Calculated properties

Compound	System	Theory	Remark	Segregation energy relative to the most stable bulk Mo site (negative = bound) [eV]
asymmetric high-angle grain boundary in bcc Mo, Σ33 (-2 -13 5)/(-3 -3 2), 33.6°, with interstitial O impurity	stability rank 2 (of 90 sites, from the most stable down) by ML interatomic potential, 0.72 solute atoms per nm² of area	PBEsol	not checked against measurements	-2.56